crystal & symmetry & case & functional & remark & result \\
\hline
Sc$_{5}$TiW$_{2}$Zn$_{4}$ & I4mm, #107 & - & r²SCAN+D3(BJ)-ATM & - & mean density of states in a window of roughly ±0.4 eV centred on E$_{F}$ 1.014 states/eV per atom \\
HfAuGa & P$\bar{6}$m2, #187 & - & LDA & doubtful: the cell's symmetry or starting geometry may have kept it from a lower structure & mean density of states in a window of roughly ±0.4 eV centred on E$_{F}$ 0.459 states/eV per atom \\
beta-MoNi$_{4}$ & - & - & HSE06 & - & mean density of states in a window of roughly ±0.4 eV centred on E$_{F}$ 0.592 states/eV per atom \\
CdGeAs$_{2}$ & C2, #5 & - & HSE06 & - & mean density of states in a window of roughly ±0.4 eV centred on E$_{F}$ 0.097 states/eV per atom \\
LaY$_{5}$Cl$_{6}$ & Cm, #8 & - & r²SCAN+D3(BJ) & - & mean density of states in a window of roughly ±0.4 eV centred on E$_{F}$ 0.917 states/eV per atom; VRH shear modulus G 10.95 GPa; polycrystalline Young's modulus (Hill) 28.54 GPa; highest Γ-point phonon frequency of the simulation cell 270.6 cm-1; polycrystalline Poisson's ratio ν (Hill average) 0.304 \\
FePtNi10 & C2/m & -0.8% uniaxial strain along [010] & HSE06 & - & mean density of states in a window of roughly ±0.4 eV centred on E$_{F}$ 0.213 states/eV per atom; spin polarisation near the Fermi level -1.99 %; highest spin moment of any atom 3.474 μ_B; E$_{strained}$ − E$_{unstrained}$ 0.267 meV atom⁻¹; applied uniaxial stress (σ > 0 for tension) -1.015 GPa \\
Mg$_{2}$ScAg$_{3}$ & P4/mmm, #123 & - & GAM & - & mean density of states in a window of roughly ±0.4 eV centred on E$_{F}$ 0.627 states/eV per atom \\
Fe$_{8}$Co$_{3}$Ni & C2/m, #12 & - & r2SCAN & - & mean density of states in a window of roughly ±0.4 eV centred on E$_{F}$ 0.548 states/eV per atom; spin polarisation near the Fermi level -53.21 %; highest Γ-point phonon frequency of the simulation cell 321.7 cm-1; highest spin moment of any atom 2.963 μ_B \\
Nb9Fe2Ru & C2/m & +2% biaxial strain in the (001) plane & PBEsol & - & mean density of states in a window of roughly ±0.4 eV centred on E$_{F}$ 0.823 states/eV per atom; E$_{strained}$ − E$_{unstrained}$ 11.08 meV atom⁻¹; average of the two in-plane principal stresses (tension taken as positive) 5.429 GPa \\
Mn$_{3}$Co & Pm$\bar{3}$m, #221 & - & PBEsol & doubtful & mean density of states in a window of roughly ±0.4 eV centred on E$_{F}$ 1.381 states/eV per atom \\
Pt$_{4}$S$_{3}$Se$_{5}$ & P3m1, #156 & under biaxial strain of +3% in the (0001) plane & rev-vdW-DF2 & - & mean density of states in a window of roughly ±0.4 eV centred on E$_{F}$ 0.269 states/eV per atom \\
ScIn$_{3}$Bi$_{2}$O$_{4}$ & Amm2, #38 & - & LDA & - & mean density of states in a window of roughly ±0.4 eV centred on E$_{F}$ 0.244 states/eV per atom \\
ScPdAg & Fmm2, #42 & - & LDA & - & mean density of states in a window of roughly ±0.4 eV centred on E$_{F}$ 0.545 states/eV per atom \\
Co$_{4}$Hf$_{3}$V & Im$\bar{3}$m, #229 & - & PBEsol & - & mean density of states in a window of roughly ±0.4 eV centred on E$_{F}$ 0.916 states/eV per atom; spin polarisation near the Fermi level 34.39 %; VRH shear modulus G 68.17 GPa; polycrystalline Young's modulus (Hill) 180.9 GPa; highest Γ-point phonon frequency of the simulation cell 205.2 cm-1; highest spin moment of any atom 1.513 μ_B \\
Mo4S7Te & R3m & - & M11-L & - & mean density of states in a window of roughly ±0.4 eV centred on E$_{F}$ 0.625 states/eV per atom \\
HfTaNbC2 & C2 & - & HISS & - & mean density of states in a window of roughly ±0.4 eV centred on E$_{F}$ 0.238 states/eV per atom \\
La4Pb3GeO4 & I4mm & - & LDA & doubtful & mean density of states in a window of roughly ±0.4 eV centred on E$_{F}$ 0.323 states/eV per atom \\
Ta3VCo2 & Fmm2 & - & r²SCAN-L & - & mean density of states in a window of roughly ±0.4 eV centred on E$_{F}$ 1.029 states/eV per atom \\
LaSi$_{5}$ & Immm, #71 & - & HSE06 & - & mean density of states in a window of roughly ±0.4 eV centred on E$_{F}$ 0.371 states/eV per atom; highest Γ-point phonon frequency of the simulation cell 405.0 cm-1 \\
Nb6CN2 & P-31m & - & LDA & - & mean density of states in a window of roughly ±0.4 eV centred on E$_{F}$ 0.367 states/eV per atom; energy relative to the composition-weighted average of Nb$_{2}$N and Nb$_{2}$C in their P$\bar{3}$1m forms -8.474 meV atom⁻¹ \\
Ca$_{2}$AlF$_{8}$ & C2/m, #12 & - & MVS & - & mean density of states in a window of roughly ±0.4 eV centred on E$_{F}$ 1.071 states/eV per atom \\
TaNb$_{5}$Te$_{6}$ & P$\bar{6}$2m, #189 & - & PBEsol & - & mean density of states in a window of roughly ±0.4 eV centred on E$_{F}$ 0.687 states/eV per atom; VRH shear modulus G 70.77 GPa; polycrystalline Young's modulus (Hill) 180.6 GPa; highest Γ-point phonon frequency of the simulation cell 238.5 cm-1; energy relative to the composition-weighted average of NbTe and TaTe in their P$\bar{6}$m2 forms -2.919 meV atom⁻¹; polycrystalline Poisson's ratio ν (Hill average) 0.276 \\
YAg & Pm-3m & - & LDA & - & mean density of states in a window of roughly ±0.4 eV centred on E$_{F}$ 0.831 states/eV per atom \\
In & R-3m & - & BLYP & - & mean density of states in a window of roughly ±0.4 eV centred on E$_{F}$ 0.656 states/eV per atom \\